{"compound": "Ti3Ni2Ga", "space_group": "No. 123", "system": "fixed Sc3Ni2Ga cell", "method": "DFT (PBEsol)", "net spin moment [μB per atom]": 0.15}
{"compound": "In2SnPb", "space_group": "No. 119", "system": "uniaxial strain ∥ [010]: +2%", "method": "r2SCAN+rVV10", "D(E) averaged from about 0.2 eV below to about 0.2 eV above E_F [states/eV per atom]": 0.502, "longitudinal stress in uniaxial tension (+) or compression (−) [GPa]": 0.348}
{"compound": "LuAs2P", "space_group": "Pm", "method": "DFT (PBEsol)", "heat of formation [eV/atom]": -0.70}
{"compound": "In4GaAs3Sb2", "space_group": "No. 160", "method": "DFT (LDA)", "remark": "doubtful: it includes the strain energy of another functional's geometry", "heat of formation [eV/atom]": -0.11}
{"compound": "AlInGaBAs4", "space_group": "Pm", "method": "HSEsol", "remark": "doubtful", "reciprocal of the direction-averaged inverse hole effective mass [m0]": 0.184}
{"compound": "AuBiW2O8", "space_group": "No. 82", "method": "DFT (r2SCAN)", "atomic volume [A^3/atom]": 13.6}
{"compound": "In4Al2PSb5", "space_group": "No. 156", "system": "+1.5% (0001) biaxial strain", "method": "PET-OMat-S (machine-learned potential)", "remark": "without LO-TO splitting", "highest optical phonon frequency at Γ [cm^-1]": 306}
{"compound": "K2YO6Br", "space_group": "No. 225", "method": "DFT (PBEsol)", "remark": "without LO-TO splitting", "highest optical phonon frequency at Γ [cm^-1]": 730}
{"compound": "Ag6AsPS8", "space_group": "No. 6", "system": "uniaxial strain ∥ [100]: -1.6%", "method": "DFT (PBEsol)", "atomic volume [A^3/atom]": 21.0}
{"compound": "Sn2Pb2SSe3", "space_group": "No. 160", "method": "DFT (PBEsol)", "lowest optical phonon frequency at Γ (imaginary shown as negative) [cm^-1]": 35.42}
{"compound": "Hf2Zr2O", "space_group": "P-3m1", "method": "TPSS", "theoretical energy gap [eV]": 0.00}
{"compound": "half-Heusler LiZnAs", "space_group": "No. 216", "method": "DFT (LDA)", "theoretical energy gap [eV]": 0.53, "measured": "band gap 1.5 eV (direct)"}